Calculated properties

- ordered Hf0.5Zr0.5O2 (#7), zirconium–oxygen divacancy, O site, CN = 1 Hf + 2 Zr, ⟨d⟩ = 2.11 Å, M = 1 μB (q = -1) and 0 μB (q = -2): HISS + one-dimensional multiphonon theory with HSE06 coupling (remark: one charge is never the lowest (negative U); the host also self-traps holes; from an extrapolated curve; near or past the s-wave limit, so it only shows fast capture; such values missed their lab check badly, and real capture can be far faster) hole capture cross section by direct multiphonon emission at 300 K for the defect in charge state -2 6.4e-14 cm²
- IGZO (InGaZnO4) (#10), vacancy on the Zn sublattice next to O-site N, ordered cations, at the O site with nearest neighbours 2 Ga + 2 Zn (d_avg = 1.99 Å), spin moment 2 μB in the +1 charge state and 1 μB in the 0 charge state: HSE06 + one-dimensional multiphonon theory (remark: one charge is never the lowest (negative U); such values missed their lab check badly, and real capture can be far faster) hole capture cross section by direct multiphonon emission at 300 K for the defect in charge state 0 3.1e-19 cm², hole capture cross section by direct multiphonon emission at 150 K for the defect in charge state 0 9.9e-20 cm², hole capture cross section by direct multiphonon emission at 450 K for the defect in charge state 0 8.8e-19 cm², nonradiative hole capture coefficient at 300 K, direct multiphonon emission, for a centre initially in charge state 0 2.6e-12 cm³/s, Ea of the hole-capture cross-section σp(T) around 300 K (initial charge state q = 0) 0.06 eV
- zinc-blende GaP (F-43m), interstitial Ga, net spin 1 μB at charge 0 and 0 μB at charge -1: DD-r²SCAN + one-dimensional multiphonon theory with HSE06 coupling (remark: one charge is never the lowest (negative U); the carrier changes its orbital on the way; from an extrapolated curve; such values missed their lab check badly, and real capture can be far faster) σn (direct multiphonon, 300 K, q = 0) 8.6e-16 cm²
- magnesia (MgO) (#225), Mg-site Hf, N↑ − N↓ equivalent to 0 μB at q = +2 and 1 μB at q = +1: DD-r²SCAN + one-dimensional multiphonon theory with HSE06 coupling (remark: the carrier changes its orbital on the way; from an extrapolated curve; other routes probably dominate; such values missed their lab check badly, and real capture can be far faster) σn (direct multiphonon, 300 K, q = +2) 3.8e-17 cm²
- rutile (titania), vacancy on the Ti sublattice, N↑ − N↓ equivalent to 2 μB at q = 0 and 1 μB at q = -1: HSE06 + one-dimensional multiphonon theory (remark: one charge is never the lowest (negative U); one vibration describes it poorly; depends on the cell's size; the host also self-traps holes; from an extrapolated curve; other routes probably dominate; such values missed their lab check badly, and real capture can be far faster) hole capture cross section by direct multiphonon emission at 300 K for the defect in charge state -1 7.4e-15 cm², hole capture cross section by direct multiphonon emission at 150 K for the defect in charge state -1 1.3e-14 cm², hole capture cross section by direct multiphonon emission at 450 K for the defect in charge state -1 5.3e-15 cm², nonradiative hole capture coefficient at 300 K, direct multiphonon emission, for a centre initially in charge state -1 5.3e-08 cm³/s, Ea of the hole-capture cross-section σp(T) around 300 K (initial charge state q = -1) -0.02 eV
- β-silicon nitride, Si-site Mg next to Si-site Hf, spin magnetic moments of 1 and 0 μB in charge states +1 and 0, respectively, metastable in charge state 0: HISS + one-dimensional multiphonon theory with HSE06 coupling (remark: from an extrapolated curve; near or past the s-wave limit, so it only shows fast capture; such values missed their lab check badly, and real capture can be far faster) hole capture cross section by direct multiphonon emission at 300 K for the defect in charge state 0 5.7e-14 cm²
- monoclinic hafnium dioxide (#14), vacancy on the O sublattice next to Hf-site Al, 4-fold Hf-coordinated O site, mean distance 2.20 Å, total magnetic moment 1 μB for q = 0 and 0 μB for q = -1, metastable configuration for q = 0: HSE06 + one-dimensional multiphonon theory (remark: such values missed their lab check badly, and real capture can be far faster) σn (direct multiphonon, 300 K, q = 0) 1.6e-16 cm², σn (direct multiphonon, 150 K, q = 0) 1.2e-16 cm², σn (direct multiphonon, 450 K, q = 0) 2.1e-16 cm², Cn (300 K, direct multiphonon capture, defect charge q = 0 before capture) 1.5e-09 cm³/s, Ea of the electron capture cross section around 300 K, defect initially in charge state 0 0.02 eV
- diamond cubic Si (Fd-3m), Au on Si's site next to Se on Si's site, net spin 1 μB at charge 0 and 0 μB at charge -1: HISS + one-dimensional multiphonon theory with HSE06 coupling (remark: such values missed their lab check badly, and real capture can be far faster) σn (direct multiphonon, 300 K, q = 0) 2.4e-15 cm²
- wurtzite aluminum nitride, Al-site Ir, spin magnetic moments of 2 and 1 μB in charge states -2 and -3, respectively, metastable in charge state -3: HISS + one-dimensional multiphonon theory with HSE06 coupling (remark: the carrier changes its orbital on the way; from an extrapolated curve; depends on where the coupling is taken; such values missed their lab check badly, and real capture can be far faster) σn (direct multiphonon, 300 K, q = -2) 1.2e-18 cm²
- α-quartz silicon dioxide, Li interstitial defect next to Si-site Mg, spin magnetic moments of 1 and 2 μB in charge states +2 and +1, respectively, metastable in charge state +1: HISS + one-dimensional multiphonon theory with HSE06 coupling (remark: it has rearranged away from the named sites; the same atoms are lower as another defect; a lower electronic state was found; one vibration describes it poorly; from an extrapolated curve; other routes probably dominate; such values missed their lab check badly, and real capture can be far faster) σn (direct multiphonon, 300 K, q = +2) 4.3e-16 cm²
- 4H-SiC (P63mc), As on Si's site next to interstitial H, on the quasi-cubic site of Si, net spin 1 μB at charge +1 and 0 μB at charge 0, in a metastable form at charge 0: DD-r²SCAN + one-dimensional multiphonon theory with HSE06 coupling (remark: one charge is never the lowest (negative U); other routes probably dominate; such values missed their lab check badly, and real capture can be far faster) σn (direct multiphonon, 300 K, q = +1) 4.2e-20 cm²
- wurtzite GaN (P63mc), Zn on Ga's site next to a vacancy of Ga, net spin 2 μB at charge -2 and 1 μB at charge -3, in a metastable form at charge -3: HSE06 + one-dimensional multiphonon theory (remark: the pair isn't bound at some charges; from an extrapolated curve; other routes probably dominate; such values missed their lab check badly, and real capture can be far faster) hole capture cross section by direct multiphonon emission at 300 K for the defect in charge state -3 9.9e-24 cm², hole capture cross section by direct multiphonon emission at 150 K for the defect in charge state -3 2.8e-24 cm², hole capture cross section by direct multiphonon emission at 450 K for the defect in charge state -3 7.6e-23 cm², nonradiative hole capture coefficient at 300 K, direct multiphonon emission, for a centre initially in charge state -3 9.9e-17 cm³/s, Ea of the hole-capture cross-section σp(T) around 300 K (initial charge state q = -3) 0.10 eV
- baddeleyite (zirconium oxide), Zr-site Cu, N↑ − N↓ equivalent to 1 μB at q = 0 and 0 μB at q = -1: HISS + one-dimensional multiphonon theory with HSE06 coupling (remark: the spin is unsure; a lower electronic state was found; the host also self-traps holes; from an extrapolated curve; near or past the s-wave limit, so it only shows fast capture; such values missed their lab check badly, and real capture can be far faster) hole capture cross section by direct multiphonon emission at 300 K for the defect in charge state -1 3.6e-14 cm²
- α-germanium, substitutional S impurity next to a substitutional Ga impurity, N↑ − N↓ equivalent to 1 μB at q = 0 and 0 μB at q = -1: DD-r²SCAN + one-dimensional multiphonon theory with HSE06 coupling (remark: it has rearranged away from the named sites; one vibration describes it poorly; such values missed their lab check badly, and real capture can be far faster) σn (direct multiphonon, 300 K, q = 0) 1.1e-15 cm²
- rutile SnO2 (P42/mnm), Os on Sn's site, net spin 0 μB at charge +2 and 1 μB at charge +1, in a metastable form at charge +1: r²SCAN + one-dimensional multiphonon theory with HSE06 coupling (remark: other routes probably dominate; such values missed their lab check badly, and real capture can be far faster) hole capture cross section by direct multiphonon emission at 300 K for the defect in charge state +1 1.1e-23 cm²
- wurtzite ZnO (P63mc), Tc on Zn's site, net spin 3 μB at charge +2 and 4 μB at charge +1, in a metastable form at charge +2: r²SCAN + one-dimensional multiphonon theory with HSE06 coupling (remark: from an extrapolated curve; such values missed their lab check badly, and real capture can be far faster) σn (direct multiphonon, 300 K, q = +2) 2e-16 cm²